Computed values

Formula & Space group & Case & observed & Theory & Remark & Result \\
\hline
Zr4Hg4C3 & P-3m1, trigonal & (0001) surface & - & r2SCAN meta-GGA & on (0001), next to Hg & ΔE‡_diss from H2(g) (r²SCAN) 1.55 eV; E_TS for H2 dissociation in r2SCAN 1.55 eV; r2SCAN final-state (FS) energy of H2 split into neighbouring adsorbates 1.13 eV \\
Cu3Ag17 & P1 & - & - & r2SCAN+rVV10 & - & shear modulus of elasticity 32 GPa; Young modulus 88 GPa \\
Th2As3S & P21/m, monoclinic & - & - & r2SCAN meta-GGA & - & calculated band gap E_g 0.00 eV \\
tricalcium tellurate & P-31c, trigonal & - & - & G0W0@r2SCAN & - & calculated E_g^QP (G₀W₀) 6.09 eV \\
Ni3Pt13Cu2 & P-31m & - & - & r2SCAN meta-GGA & - & B_0 241 GPa \\
AlSb & F-43m & - & band gap = 1.63 eV (300 K) & QSGW & - & calculated band gap E_g 2.22 eV \\
lithium hexafluoroniobate & P-31c, trigonal & - & - & G0W0 with spin-orbit coupling & - & calculated band gap E_g 9.95 eV \\
KTa2Mo2Si8N16 & Cmcm, orthorhombic & - & - & r2SCAN meta-GGA & - & ρ_calc 4.84 g/cc; formation energy with respect to competing phases -3 meV atom⁻¹; cohesive energy (E_coh) 6.08 eV atom⁻¹; electronic density of states at the Fermi level N(E_F) 0.12 per eV per atom \\